When H2 adsorbed on methylated amorphous SiO2 (a model of SiOCH), with 2.8 Si-CH3 and 1.4 OH per nm², carrying the product of O-H* + Ru(cymene)(chd) → O-Ru(cymene)(chd·H)* (1.45 nm² cell) is calculated with HSE06-D3(BJ)//r2SCAN+rVV10 (remark: not checked against measurements; one patch of a glass that a learned potential made; the slab may have a lower form), the molecular ΔE_ads (negative for binding) is -0.09 eV.